DFT results

| compound | system | functional | remark | result |
|---|---|---|---|---|
| amorphous oxide of In and Ga in the atomic ratio 1:1 | O atom (bonded to 2 In and 1 Ga; 3.08 Å from the defect) at an O vacancy holding one H (charge +1; as H on metal; the missing O was bonded to 3 In and 1 Ga; nearest metals In at 2.0 Å, In at 2.1 Å, Ga at 2.4 Å, In at 2.6 Å and In at 3.8 Å) | DFT-r2SCAN | such values missed their lab check; a learned potential made the glass | ¹⁷O QCC (C_Q) 4.69 MHz; quadrupolar asymmetry 0.65 |
| amorphous oxide of In and Zn in the atomic ratio 5:1 | O atom (bonded to 4 In at 2.13 to 2.32 Å), defect-free, quenched sample 5 | LAK on r2SCAN geometries | such values missed their lab check; a learned potential made the glass | ¹⁷O QCC (C_Q) -3.23 MHz |